Computed values

formula  space group  system  method  QP gap Eg from r2SCAN-based G0W0 [eV]  minimum direct quasiparticle gap within a single spin channel (G_0W_0, r²SCAN starting point) [eV]  CBM exchange splitting ΔEex (G₀W₀/r²SCAN) [eV]  energy separation between the spin-up and spin-down valence band maxima in single-shot GW starting from r2SCAN [eV]  expt.
murdochite-type MnNi6O8  -  start: r²SCAN  G0W0@r2SCAN  2.80  2.87  0.47  0.04  -
pyrophanite (MnO3Ti)  -  start: r²SCAN  G0W0@r2SCAN  3.33  3.37  0.00  0.00  -
Mg4VO5  C2/m  start: r²SCAN  G0W0@r2SCAN  3.48  3.61  0.00  0.00  -
Mn3Ni2O8  C2/m, monoclinic  start: r²SCAN  G0W0@r2SCAN  2.17  2.34  0.09  0.06  -
delafossite CrCuO2  -  start: r²SCAN  G0W0@r2SCAN  2.67  2.92  0.00  0.00  band gap = 3.2 eV
CuNa4O3  Cc, monoclinic  start: r²SCAN  G0W0@r2SCAN  2.96  2.99  0.18  0.13  -
NiO  Fm-3m  start: r²SCAN  G0W0@r2SCAN  3.66  4.00  0.00  0.00  band gap = 3.7 eV (rock salt)
Mo2O4Zn  Fd-3m, cubic  start: r²SCAN  G0W0@r2SCAN  1.99  1.99  0.00  0.00  -
O5SrV2  Pmmn, orthorhombic  start: r²SCAN  G0W0@r2SCAN  2.55  2.60  0.00  0.00  -
MgFeGaO4  Imma  start: r²SCAN  G0W0@r2SCAN  3.34  3.34  0.00  0.00  -